Simulation summary

Crystal; Space group; Case; Method; Remark; Substitution energy [eV]
SrCaS2O8; P-3m1; Cl substituting for O (1-fold site), 1 in 24; SevenNet-0 (machine-learned potential); -; 2.17
Sc2AlN3; No. 59; Ga replacing Sc (site 2 of 2), 1 out of 16; r²SCAN+rVV10+SOC; -; 4.07
RuPtAl2; No. 123; Au replacing Pt, 1 out of 8; MACE-MPA-0 (machine-learned potential); -; 1.50
Hf5NbN6; No. 155; vanadium replacing Hf (site 2 of 2), 1 out of 20; HSE06; doubtful: it includes the strain energy of another functional's geometry; 2.04